crystal; space group; method; result
BaYAuTe3; Cmcm; r2SCAN+rVV10; "Au–Te nearest-neighbor distance 2.76 Å; Y–Te nearest-neighbor distance 3.08 Å; Ba–Te nearest-neighbor distance 3.48 Å"
Sr3Sc2TeO9; P-3m1; DFT (r2SCAN); "Te–O nearest-neighbor distance 1.91 Å; Sc–O nearest-neighbor distance 2.00 Å; Sr–O nearest-neighbor distance 2.73 Å"
Pd3Te2; Cmcm; DFT (r2SCAN); Pd–Te nearest-neighbor distance 2.66 Å
Sr4Se3S; R-3m; r2SCAN+rVV10; "Sr–S nearest-neighbor distance 3.04 Å; Sr–Se nearest-neighbor distance 3.11 Å"
Ba2CdAs2; Cmc21; r2SCAN+rVV10; "Cd–As nearest-neighbor distance 2.74 Å; Ba–As nearest-neighbor distance 3.19 Å"
Ti4GeN3; P63/mmc; DFT (r2SCAN); "Ti–N nearest-neighbor distance 2.08 Å; Ti–Ge nearest-neighbor distance 2.71 Å"
BiNF3; C2/c; r2SCAN+rVV10; "shortest N–N distance 1.09 Å; Bi–F nearest-neighbor distance 2.09 Å"
KNaPrNbO5; P4/nmm; DFT (r2SCAN); "Nb–O nearest-neighbor distance 1.84 Å; Na–O nearest-neighbor distance 2.26 Å; Pr–O nearest-neighbor distance 2.50 Å; K–O nearest-neighbor distance 2.90 Å"
Ba3Ti3O6(BO3)2; P-62m; DFT (r2SCAN); "B–O nearest-neighbor distance 1.37 Å; Ti–O nearest-neighbor distance 1.88 Å; Ba–O nearest-neighbor distance 2.71 Å"
Ba5SeS4; Immm; r2SCAN+rVV10; "Ba–S nearest-neighbor distance 3.18 Å; Ba–Se nearest-neighbor distance 3.22 Å"
MgZnSnO4; Imma; DFT (r2SCAN); "Zn–O nearest-neighbor distance 1.98 Å; Sn–O nearest-neighbor distance 2.03 Å; Mg–O nearest-neighbor distance 2.08 Å"
Sr2NiTeO6; I4/m; r2SCAN+U; "Te–O nearest-neighbor distance 1.92 Å; Ni–O nearest-neighbor distance 2.06 Å; Sr–O nearest-neighbor distance 2.59 Å"
CsGaS2-mC16; C2/c; r2SCAN+rVV10; "Ga–S nearest-neighbor distance 2.28 Å; Cs–S nearest-neighbor distance 3.62 Å"
RbSmO2; R-3m; DFT (r2SCAN); "Sm–O nearest-neighbor distance 2.38 Å; Rb–O nearest-neighbor distance 2.94 Å"
Ba3P4O13; P-1; DFT (r2SCAN); "P–O nearest-neighbor distance 1.49 Å; Ba–O nearest-neighbor distance 2.67 Å"
MgWO4; P2/c; DFT (r2SCAN); "W–O nearest-neighbor distance 1.80 Å; Mg–O nearest-neighbor distance 2.05 Å"
KSbP2S6; P21; DFT (r2SCAN); "P–S nearest-neighbor distance 1.96 Å; Sb–S nearest-neighbor distance 2.55 Å; K–S nearest-neighbor distance 3.26 Å"
CaMoF5; C2/c; r2SCAN+U; "Mo–F nearest-neighbor distance 2.03 Å; Ca–F nearest-neighbor distance 2.19 Å"
RbSnIO6; P6322; DFT (r2SCAN); "I–O nearest-neighbor distance 1.90 Å; Sn–O nearest-neighbor distance 2.08 Å; Rb–O nearest-neighbor distance 2.90 Å"
Hg3SeS2; Cc; r2SCAN+rVV10; "Hg–S nearest-neighbor distance 2.54 Å; Hg–Se nearest-neighbor distance 2.65 Å"
Ba2La4CuPtO10; Cmmm; DFT (r2SCAN); "Cu–O nearest-neighbor distance 1.95 Å; Pt–O nearest-neighbor distance 2.01 Å; La–O nearest-neighbor distance 2.33 Å; Ba–O nearest-neighbor distance 2.95 Å"
Sr3Ti2VO9; C2/m; r2SCAN+U; "V–O nearest-neighbor distance 1.85 Å; Ti–O nearest-neighbor distance 1.93 Å; Sr–O nearest-neighbor distance 2.71 Å"
CuTaO3; C2/m; DFT (r2SCAN); "Cu–O nearest-neighbor distance 1.79 Å; Ta–O nearest-neighbor distance 1.80 Å"
NaAlP2S6; Fdd2; DFT (r2SCAN); "P–S nearest-neighbor distance 2.02 Å; Al–S nearest-neighbor distance 2.41 Å; Na–S nearest-neighbor distance 2.89 Å"
PtGaCrO6; P42nm; DFT (r2SCAN); "Cr–O nearest-neighbor distance 1.89 Å; Ga–O nearest-neighbor distance 1.95 Å; Pt–O nearest-neighbor distance 1.95 Å"
SrMgCoF6; P-31c; r2SCAN+U; "Mg–F nearest-neighbor distance 1.99 Å; Co–F nearest-neighbor distance 2.04 Å; Sr–F nearest-neighbor distance 2.44 Å"
AgCoF6; P-1; r2SCAN+U+rVV10; "Co–F nearest-neighbor distance 1.77 Å; Ag–F nearest-neighbor distance 1.94 Å"
Sm2Ta2O7Cl2; C2/m; DFT (r2SCAN); "Ta–O nearest-neighbor distance 1.90 Å; Sm–O nearest-neighbor distance 2.35 Å; Sm–Cl nearest-neighbor distance 2.86 Å"
SrLaMgNbO6; I-4; DFT (r2SCAN); "Nb–O nearest-neighbor distance 1.98 Å; Mg–O nearest-neighbor distance 2.05 Å; La–O nearest-neighbor distance 2.47 Å; Sr–O nearest-neighbor distance 2.59 Å"
Fe2Ga2S5; P-3m1; r2SCAN+rVV10; "Ga–S nearest-neighbor distance 2.20 Å; Fe–S nearest-neighbor distance 2.43 Å"
SrMgSbF; P4/nmm; DFT (r2SCAN); "Sr–F nearest-neighbor distance 2.54 Å; Mg–Sb nearest-neighbor distance 2.85 Å"
Lu2Ti2O7; C2/m; DFT (r2SCAN); "Ti–O nearest-neighbor distance 1.82 Å; Lu–O nearest-neighbor distance 2.16 Å"